Simulation summary

compound  space group  functional  compression modulus [GPa]
lanthanum scandium selenide LaScSe3  Pnma  GGA-PBEsol  65
HgCd3Se2Te2  P3m1  Stillinger-Weber (force field)  47
Ba-Cd-Al compound BaCdAl  I4/mmm  HSE  17
Cd-Sn compound Cd7Sn3  C2/m  GGA-PBEsol  57
Zn2Sr2Sb2O  P63/mmc  GGA-PBEsol  55
Ga3AlN3P  R3m  GGA-PBEsol  149
GePbSi3C4Sn  P1  GGA-PBEsol  141
rubidium lutetium chloride Rb3LuCl6  R-3  GGA-PBEsol  15